Calculations on ordered Ba0.5Sr0.5ZrO3 [#225] (at the lattice parameters of BaSrTi2O6) with DFT (r2SCAN) yield an average electron effective mass of 0.45 m_e.
Calculations on ordered Mg0.375Zn0.625O [#156] (shear strain of +1.5% between the [11-20] and [0001] directions) with DFT (PBEsol) yield an average electron effective mass of 0.23 m_e.
Calculations on ordered Sn0.5Si0.5O2 [#187] with DFT (PBEsol) yield an average electron effective mass of 0.54 m_e.
Calculations on Pb3HfSnO7 [#107] with rSCAN yield an average electron effective mass of 0.50 m_e.
Calculations on MgSO4 [#63] (-2.25% uniaxial strain parallel to [010]) with DFT (r2SCAN) yield an average electron effective mass of 0.49 m_e.
Calculations on Hf2ZrGeSi2N8 [#5] (+2% uniaxial deformation along [010], cell otherwise fixed) with DFT (PBEsol) (remark: doubtful: the differences between the cells may be largely numerical noise or rounding) yield an average electron effective mass of 0.69 m_e.
Calculations on PbSrF2I2 [R-3m] with PBE+D3 yield an average electron effective mass of 1.41 m_e.
With PW91, we obtain for Ca2Mg4SbBi3 [#8] (remark: doubtful) an average electron effective mass of 0.06 m_e.
Calculations on ordered Mg0.5Zn0.5SnO3 [#146] (biaxial ε∥ = -1.5%, (0001) plane) with DFT (PBE) yield an average electron effective mass of 0.25 m_e.
With DFT (r2SCAN), we obtain for YScAl2O6 [#164] (at the lattice parameters of YLuAl2O6) an average electron effective mass of 0.42 m_e.
With GLLB-SC, we obtain for Pb2HfSnO6 [#225] (at 4.5 gigapascals) an average electron effective mass of 0.34 m_e.
With non-SCC DFTB+LJ (tight binding), we obtain for h-BN [#194] (+1.5% uniaxial deformation along [0001], cell otherwise fixed) an average electron effective mass of 0.59 m_e.
Calculations on K2Se3 [#36] (biaxial ε∥ = -2%, (010) plane) with DFT-LDA (remark: doubtful) yield an average electron effective mass of 0.64 m_e.
With DFT (PBE), we obtain for YAlO3 [#74] (+1.5% uniaxial deformation along [001], cell otherwise fixed) an average electron effective mass of 0.82 m_e.
Calculations on cubic perovskite RbPbBr3 (at the lattice parameters of CsPbBr3) with BLYP yield an average electron effective mass of 0.22 m_e.
With DFT (PBEsol), we obtain for Sr3Zr2O7 [#139] an average electron effective mass of 0.51 m_e.
With rev-vdW-DF2, we obtain for ordered GaTe0.25Se0.5S0.25 [#8] (biaxial ε∥ = -2.4%, (001) plane) an average electron effective mass of 0.17 m_e.
Calculations on ordered Cs2Sn0.5Ge0.5Br6 [#166] (shear strain of +3.38% between the [1-100] and [0001] directions) with DFT (PBEsol) yield an average electron effective mass of 0.37 m_e.
With DFT (r2SCAN), we obtain for YScAlN3 [#44] (remark: doubtful) an average electron effective mass of 0.33 m_e.
Calculations on spinel Zr3N4 with GLLB-SC yield an average electron effective mass of 0.37 m_e.
Calculations on WSSe [P-6m2] (-3% biaxial strain in the (0001) plane) with SCAN yield an average electron effective mass of 0.39 m_e.
With GFN1-xTB (tight binding), we obtain for ordered Hf0.25Ti0.75Se2 [#8] (remark: doubtful: the gap is so narrow that the bands may be inverted) an average electron effective mass of 3.95 m_e.
With DFT (PBEsol), we obtain for ordered Mg0.5Zn0.5Se [#166] (+1% uniaxial strain parallel to [0001]) (remark: doubtful: the gap is so narrow that the bands may be inverted) an average electron effective mass of 0.21 m_e.
With MS2, we obtain for BAlP2 [#156] an average electron effective mass of 0.30 m_e.
With RPBE, we obtain for Ba2ZrPbO6 [#123] an average electron effective mass of 0.25 m_e.
Calculations on PbAl2HfO6 [#155] with DFT (PBE) yield an average electron effective mass of 0.89 m_e.
With DFT (PBEsol), we obtain for SiO2 [Fd-3m] (at 4.5 GPa) an average electron effective mass of 0.61 m_e. Measurements on SiO2 (amorphous) find an electron mass of 0.5 m_e (film, tunnelling effective mass, thermally grown thin oxide, Fowler-Nordheim tunnelling).
Calculations on ordered SrZr0.5Ti0.5O3 [#123] with TPSS (remark: doubtful) yield an average electron effective mass of 0.69 m_e.
Calculations on Sr2CP2Cl2 [#12] (biaxial ε∥ = -2%, (001) plane) with DFT (PBE) (remark: doubtful) yield an average electron effective mass of 2.65 m_e.
With DFT (PBE), we obtain for RbNaSe [#63] an average electron effective mass of 0.23 m_e.
Calculations on YScGa4N6 [#8] (biaxial ε∥ = +2.4%, (001) plane) with DFT (PBE) yield an average electron effective mass of 0.40 m_e.
With DFT (r2SCAN), we obtain for CaGaSnH [#156] an average electron effective mass of 0.31 m_e.